DFT results

With HSE06@PBE, we obtain for MgZnSi2O6 in R3 a calculated minimum vertical band gap of 7.104 eV. With MACE-MPA-0 (machine-learned potential), we obtain for PbTe₂O₅ in P2₁/c, monoclinic a lowest optical-branch frequency at the BZ center (negative for an imaginary mode) of 18.51 1/cm.